First-principles data

Task: estimate the HSE result for a sheet of MoW3Se2Te6 (remark: doubtful: it includes the strain energy of another functional's geometry).
Answer: enthalpy of mixing from the two-dimensional end members W2SeTe3 and Mo2SeTe3 of the same structure type 0.995 meV/atom